DFT results

formula  symmetry  case  method  result
FePtSi4  R-3m  neutral Si vacancy (3-fold site), 24-atom cell  DFT-PBEsol  electronic density of states near the Fermi level (within about 0.4 eV) 0.474 states/eV per atom
tetragonal CsPb2Br5  #140  neutral vacant bromine site (4-fold site), 32-atom simulation cell, with respect to the elemental phases  PET-MAD-S 1.6+D3(BJ) (machine-learned potential)  ΔEf 2.97 eV